As2SSe2 (space group R-3m), -3% isotropic strain within the (0001) plane
functional: r2SCAN+D3(BJ)
lowest q = 0 optical phonon frequency ν_opt (minus sign if imaginary): 63.06 cm^-1

MgZnSe2 (space group P-4m2)
functional: PBEsol
lowest q = 0 optical phonon frequency ν_opt (minus sign if imaginary): 70.06 cm^-1
mean κ_lat (T = 300 K): 12.59 W m-1 K-1
κL perpendicular to c at 300 K: 13.31 W m-1 K-1
c-axis lattice thermal conductivity at 300 K: 11.15 W m-1 K-1
lattice thermal conductivity (κxx + κyy + κzz)/3 at 300 K with one isotope per element: 13.20 W m-1 K-1

Hf5Ni (space group P4/mmm), on the lattice of Hf5Pd
functional: r2SCAN
lowest q = 0 optical phonon frequency ν_opt (minus sign if imaginary): 46.67 cm^-1

CdHg2S4Zn (space group R3m)
functional: PBEsol
lowest q = 0 optical phonon frequency ν_opt (minus sign if imaginary): 22.22 cm^-1

I5In4K (space group I4/m)
functional: PBEsol
lowest q = 0 optical phonon frequency ν_opt (minus sign if imaginary): 20.37 cm^-1
orientationally averaged electronic relative permittivity εr,∞: 7.054
polarization-averaged long-wavelength refractive index: 2.656

AlLuS6Y2 (space group R3)
functional: MACE-MPA-0+D3(BJ) (machine-learned potential)
lowest q = 0 optical phonon frequency ν_opt (minus sign if imaginary): 86.37 cm^-1

chalcopyrite CuGaSe2 (space group I-42d), -1.6% uniaxial strain along [100]
functional: r2SCAN
lowest q = 0 optical phonon frequency ν_opt (minus sign if imaginary): 65.29 cm^-1

Mg6SSe2Te3 (space group Pm), +2.4% biaxial strain in the (100) plane, other dimensions held
functional: PBEsol
lowest q = 0 optical phonon frequency ν_opt (minus sign if imaginary): 39.95 cm^-1
orientationally averaged electronic relative permittivity εr,∞: 5.228
polarization-averaged long-wavelength refractive index: 2.286

BaSrAgBi (space group F-43m), at 2 GPa
functional: PET-OMat-S (machine-learned potential)
lowest q = 0 optical phonon frequency ν_opt (minus sign if imaginary): 58.81 cm^-1

BiP4Sb3Se4 (space group P1), in the unit cell of BiSb3P4S4
functional: rVV10
lowest q = 0 optical phonon frequency ν_opt (minus sign if imaginary): 25.39 cm^-1

YPd2Al (space group P63/mmc), +1.12% shear strain between [11-20] and [1-100]
functional: r2SCAN
lowest q = 0 optical phonon frequency ν_opt (minus sign if imaginary): 74.49 cm^-1

HgS2TeZn2 (space group P3m1)
functional: PET-OMat-S (machine-learned potential)
lowest q = 0 optical phonon frequency ν_opt (minus sign if imaginary): 31.93 cm^-1
mean κ_lat (T = 300 K): 2.054 W m-1 K-1
κL perpendicular to c at 300 K: 2.330 W m-1 K-1
c-axis lattice thermal conductivity at 300 K: 1.502 W m-1 K-1
lattice thermal conductivity (κxx + κyy + κzz)/3 at 300 K with one isotope per element: 2.074 W m-1 K-1

AsP2TeY4 (space group Cmmm), in the unit cell of Sc4AsP2Te
functional: HSE06
lowest q = 0 optical phonon frequency ν_opt (minus sign if imaginary): 99.89 cm^-1

Al2Ir6Zn3Zr (space group Immm), +1.5% isotropic strain within the (100) plane
functional: PBEsol
lowest q = 0 optical phonon frequency ν_opt (minus sign if imaginary): 85.08 cm^-1

CuGe3NiO8 (space group Cm), -1.5% isotropic strain within the (100) plane
functional: HSE06
lowest q = 0 optical phonon frequency ν_opt (minus sign if imaginary): 159.2 cm^-1

AlAs2In3Sb2 (space group R3m), (0001) biaxial strain, ε∥ = +2.4%, ε⊥ = 0
functional: r2SCAN
lowest q = 0 optical phonon frequency ν_opt (minus sign if imaginary): 32.19 cm^-1

Sn2Se3S (space group Fmm2)
functional: PET-OMAD-S (machine-learned potential)
lowest q = 0 optical phonon frequency ν_opt (minus sign if imaginary): -89.24 cm^-1

In2GaPSb2 (space group P-4m2), on the lattice of In2GaAsSb2
functional: PBEsol
lowest q = 0 optical phonon frequency ν_opt (minus sign if imaginary): 34.11 cm^-1

CH4 (space group I-43m), at 1.5 GPa
functional: rVV10
remark: doubtful: the pseudopotential, basis or grid may have caused an error
lowest q = 0 optical phonon frequency ν_opt (minus sign if imaginary): 224.3 cm^-1

BaGeF4 (space group P4/mmm)
functional: PBEsol
lowest q = 0 optical phonon frequency ν_opt (minus sign if imaginary): -194.2 cm^-1
orientationally averaged electronic relative permittivity εr,∞: 3.109
polarization-averaged long-wavelength refractive index: 1.763
birefringence (ne − no): -0.036

Fe5Mn (space group F-43m), at 5 gigapascals
functional: PBEsol
lowest q = 0 optical phonon frequency ν_opt (minus sign if imaginary): 159.7 cm^-1

Na2SiN2 (space group C2/m), on the lattice of Na2CN2
functional: GAM
lowest q = 0 optical phonon frequency ν_opt (minus sign if imaginary): -26.66 cm^-1
orientationally averaged electronic relative permittivity εr,∞: 4.248
polarization-averaged long-wavelength refractive index: 2.061

IrLa2Mg4Pd (space group Amm2), in the unit cell of La2PdIrIn4
functional: r2SCAN
lowest q = 0 optical phonon frequency ν_opt (minus sign if imaginary): 60.10 cm^-1

Zr2Sn (space group Cmmm)
functional: HSE06
lowest q = 0 optical phonon frequency ν_opt (minus sign if imaginary): 96.61 cm^-1

C4GePb5 (space group I-4m2), +0.5% isotropic strain within the (001) plane
functional: r2SCAN
lowest q = 0 optical phonon frequency ν_opt (minus sign if imaginary): 31.10 cm^-1

LaTe2 (space group P21/c)
functional: r2SCAN
lowest q = 0 optical phonon frequency ν_opt (minus sign if imaginary): 14.07 cm^-1

FrLiZnTeSe (space group C2221)
functional: PET-MAD-S 1.6+D3(BJ) (machine-learned potential)
lowest q = 0 optical phonon frequency ν_opt (minus sign if imaginary): 42.78 cm^-1

AgInRh2 (space group P4/mmm), in the unit cell of Rh2ZnIn
functional: HSE06
lowest q = 0 optical phonon frequency ν_opt (minus sign if imaginary): 161.8 cm^-1

BeS3Zn2 (space group Imm2), at 9 gigapascals
functional: PBEsol
lowest q = 0 optical phonon frequency ν_opt (minus sign if imaginary): 93.63 cm^-1
orientationally averaged electronic relative permittivity εr,∞: 5.955
polarization-averaged long-wavelength refractive index: 2.440

BC4CuN4 (space group P-43m), +1.2% isotropic strain within the (111) plane
functional: PBEsol
lowest q = 0 optical phonon frequency ν_opt (minus sign if imaginary): 91.92 cm^-1
orientationally averaged electronic relative permittivity εr,∞: 3.251
polarization-averaged long-wavelength refractive index: 1.803
birefringence (ne − no): -0.016

GaLa4Mg3 (space group R-3m), at 3 gigapascals
functional: PBEsol
lowest q = 0 optical phonon frequency ν_opt (minus sign if imaginary): 69.57 cm^-1

NbNiPd (space group I4mm)
functional: PET-OMat-S (machine-learned potential)
lowest q = 0 optical phonon frequency ν_opt (minus sign if imaginary): 157.9 cm^-1